Calculated properties

## BaPbSn2O6 (Amm2), +1% biaxial strain in the (001) plane, other dimensions held
DFT (PBEsol) results
remark: without LO-TO splitting
top zone-centre optical mode: 655 cm^-1